DFT results

r2SCAN gives Cu2GaAlS4 (I-4, tetragonal) an average linear thermal expansion coefficient at 1000 K of 10.2 ppm/°C and an average linear thermal expansion coefficient at 1300 K of 10.2 ppm/°C.
r2SCAN gives LaYO3 (lanthanum yttrium oxide) (Ibca, orthorhombic) an average linear thermal expansion coefficient at 100 K of 2.7 ppm/°C, an average linear thermal expansion coefficient at 200 K of 5.9 ppm/°C, an average linear thermal expansion coefficient at 300 K of 7.2 ppm/°C, an average linear thermal expansion coefficient at 400 K of 7.8 ppm/°C, an average linear thermal expansion coefficient at 500 K of 8.1 ppm/°C and an average linear thermal expansion coefficient at 700 K of 8.3 ppm/°C. As measured, LaYO3 (Pnma) has a linear thermal expansion coefficient of 11.1 10⁻⁶/K (doped with 10 mol% Sr, dry air, dilatometry).
r2SCAN predicts that ordered Sn0.75Ge0.25O2 (Immm, orthorhombic) has an average linear thermal expansion coefficient at 1000 K of 6.4 ppm/°C and an average linear thermal expansion coefficient at 1300 K of 6.5 ppm/°C.
r2SCAN gives orthorhombic Y2TiO5 (Pnma, orthorhombic) an average linear thermal expansion coefficient at 100 K of 2.8 ppm/°C, an average linear thermal expansion coefficient at 200 K of 5.9 ppm/°C, an average linear thermal expansion coefficient at 300 K of 7.3 ppm/°C, an average linear thermal expansion coefficient at 400 K of 8.0 ppm/°C, an average linear thermal expansion coefficient at 500 K of 8.4 ppm/°C and an average linear thermal expansion coefficient at 700 K of 8.8 ppm/°C.